Simulation summary

HSE06 gives Pu2AsP [P4/mmm] (remark: doubtful: it includes the strain energy of another functional's geometry) a mixing energy relative to PuAs and PuP in the Fm-3m structure of -129.9 meV per atom.